DFT results

Yb2Be2Al2O7 (R-3m)
functional: PBE
mass density: 4.60 g cm⁻³
energy relative to the most stable decomposition products: 166 meV atom⁻¹
cohesion energy: 5.76 eV per atom
DOS at the Fermi level: 0.31 per eV per atom

Ba4Fe2O7 (P4/mmm)
functional: r2SCAN+U
volume: 17 A^3/atom

Li2AuBi (F-43m)
functional: PBE
mass density: 8.86 g cm⁻³
energy relative to the most stable decomposition products: 17 meV atom⁻¹
cohesion energy: 2.64 eV per atom
DOS at the Fermi level: 0.13 per eV per atom

USb2O6 (Cmc21)
functional: r2SCAN+rVV10
mass density: 6.83 g cm⁻³
energy relative to the most stable decomposition products: 46 meV atom⁻¹
cohesion energy: 5.44 eV per atom

La2NiVO6 (P21/c)
functional: r2SCAN+U
calculated minimum vertical gap between the valence and conduction bands: 1.07 eV

Ba2FeNbO6 (barium iron niobate) (Fm-3m)
functional: r2SCAN
magnetization M: 0.0 μB/atom

Mg4MnS5 (I4/mmm)
functional: r2SCAN
maximum on-site magnetic moment: 4.34 μB
net magnetization: 0.00 T
energy gain of the FM state over the most stable alternative spin configuration: -72 meV per magnetic atom

UOS (uranium oxysulfide) (P4/nmm)
functional: r2SCAN+rVV10
mass density: 9.61 g cm⁻³
cohesion energy: 6.80 eV per atom
experiment: density 9.644 g/cm³ (tetragonal)